Calculated properties

| Compound | Functional | Remark | Thermodynamic threshold energy at 0 K [eV] |
|---|---|---|---|
| gas-phase dissociative ionization e⁻ + GeHMe3 → GeMe3 + H⁺ + 2 e⁻ | CCSD(T)//ωB97X-D3(BJ) | not checked against measurements | 17.27 |
| gas-phase electron-impact dissociative ionization GaH2(PH3) + e⁻ → PH3⁺ + GaH2 + 2e⁻ | ωB97M-V//ωB97X-D3(BJ) | not checked against measurements | 10.23 |
| gas-phase dissociative electron attachment e⁻ + SnMe2I → SnMeI + CH3⁻ | PBE0-D3(BJ)//ωB97X-D3(BJ) | not checked against measurements | 1.49 |
| the gas-phase dissociative ionization e⁻ + ZrCl2(OiPr) → ZrCl(OiPr)⁺ + Cl + 2 e⁻ | r²SCAN-D4//ωB97X-D3(BJ) | not checked against measurements | 11.65 |